Computed values

Task: estimate the r2SCAN meta-GGA result for FeRu (Pm-3m).
Answer: mean energy of a set of vacancies 2.06 eV

Q: What does r2SCAN meta-GGA give for triclinic PtY11F36 (P1)?
A: The computed band gap is 1.9 eV.

Task: estimate the r2SCAN meta-GGA result for orthorhombic FeTaP (Pnma).
Answer: density 11.92 g/cm³, energy above competing phases -47 meV/atom, cohesive energy 6.07 eV/atom and states at Fermi level 0.23 per eV per atom

Task: estimate the r²SCAN+rVV10 result for the (201) face of monoclinic Cr2Nb2C3 (C2/m).
Answer: work function 3.9 eV

Q: What does r2SCAN meta-GGA give for the (0001) face of rhombohedral Ga2Co5Mn (R-3m)?
A: The surface energy is 2.4 J/m2.

Task: estimate the r2SCAN meta-GGA result for Pt2InSn2 (P63/mmc).
Answer: shear modulus 39 GPa and Young's modulus 105 GPa

Task: estimate the r²SCAN+rVV10 result for the (331) surface of La4Zn2O (Fd-3m).
Answer: surface energy 1.1 J/m2

Q: What does r2SCAN meta-GGA give for TiVO3 (R-3)?
A: The mean surface energy of the equilibrium shape is 1.472 J/m², the share of the equilibrium shape on its main form of face is 45 %, the flatness of the equilibrium shape is 1.11, the elongation of the equilibrium shape is 1, the sphericity of the equilibrium shape is 0.94 and the formation energy of a 5 nm particle is -2.868 eV per atom.

Q: What does r2SCAN meta-GGA give for SrBiO2(NO3) (Cm)?
A: The density is 5.41 g/cm³, the energy above competing phases is -28 meV/atom and the cohesive energy is 4.38 eV/atom.

Q: What does r2SCAN meta-GGA give for trigonal Al3Sr3Ge2SbO14 (P321)?
A: The net magnetic moment is 0.0 μB/atom.

Task: estimate the r2SCAN meta-GGA result for the (118) face of tetragonal Ga3NiGdGe (I4/mmm).
Answer: surface energy 0.9 J/m2

Q: What does DFT (PBEsol) give for hexagonal Ho3GeSi4 (P-62c)?
A: The density is 7.39 g/cm³, the energy above competing phases is 12 meV/atom and the states at Fermi level is 0.25 per eV per atom.

Task: estimate the r²SCAN+rVV10 result for the (001) face of triclinic SnAg4Se5 (P-1).
Answer: work function 5.3 eV

Q: What does r²SCAN+rVV10 give for the (112) face of orthorhombic Sn2AgTe3 (Immm)?
A: The surface energy is 0.5 J/m2.

Task: estimate the r2SCAN meta-GGA result for tetragonal FeBi31O32Se16 (P4mm) (remark: the magnetic order is undecided).
Answer: largest atomic moment 3.71 μB, magnetisation 0.04 T and lead of parallel spins over the best other order 0.0 meV per magnetic atom

Q: What does r2SCAN meta-GGA give for the (221) face of cubic Rh3HfB (Pm-3m)?
A: The work function is 4.5 eV.

Q: What does RPBE give for FeB-type HfB (Pnma)?
A: The adsorption energy of H by RPBE is -0.98 eV and the adsorption energy of CH3 by RPBE is -0.28 eV.

Q: What does r²SCAN+rVV10 give for the (112) face of tetragonal Bi2LaLi (P4/nmm)?
A: The surface energy is 0.8 J/m2.

Task: estimate the r2SCAN meta-GGA result for monoclinic Ta3Zr2Ge4 (P21/c).
Answer: computed band gap 0.0 eV

Task: estimate the r2SCAN meta-GGA result for monoclinic Rb2GeS3 (C2/m).
Answer: bulk modulus 18 GPa

Task: estimate the r2SCAN meta-GGA result for the (111) face of cubic Ta2CaO6 (Pm-3).
Answer: ionization energy 7.2 eV

Q: What does r²SCAN+rVV10 give for tetragonal CuPS3 (P42/mnm)?
A: The shear modulus is 17 GPa and the Young's modulus is 44 GPa.

Q: What does r2SCAN meta-GGA give for cubic Mg2GeO4 (Fd-3m)?
A: The depth of the self-trapped hole's level is 1.87 eV and the hole self-trapping energy is 0.637 eV.

Task: estimate the r²SCAN+rVV10 result for Co2NbGa (Fm-3m).
Answer: shear modulus 102 GPa and Young's modulus 264 GPa

Task: estimate the r2SCAN meta-GGA result for orthorhombic Ir3NdSi2 (Imma).
Answer: formation energy -1.0 eV/atom

Task: estimate the DD-r²SCANH result for orthorhombic TiK2O3 (Pnma).
Answer: computed band gap 7.0 eV

Q: What does r2SCAN meta-GGA give for orthorhombic NiTiP (Pnma)?
A: The volume is 12 Å³/atom.

Q: What does the study of adsorption in HSE06 (starting from r²SCAN+rVV10's structures) give for the (10-14) face of rhombohedral ErRbS2 (R-3m)?
A: The adsorption energy of CO by HSE06 is -0.36 eV.

Task: estimate the HSE06+D3 result for Ag2HgSnTe3S (Cm).
Answer: net magnetic moment 0.0 μB/atom

Task: estimate the r²SCAN+rVV10 result for the (110) face of orthorhombic Ga2Ca5As6 (Pbam) (remark: may be polar).
Answer: surface energy 0.9 J/m2

Task: estimate the r2SCAN meta-GGA result for Y4Pt3 (R-3).
Answer: surface energy of the lowest termination of the easiest face 1.03 J/m² and work function of the lowest termination of the easiest face 3.15 eV

Task: estimate the a fit to the RPA's screening (on r²SCAN's bands) result for monoclinic GeI4 (P21/c).
Answer: inverse range of the screening 1.13 Å⁻¹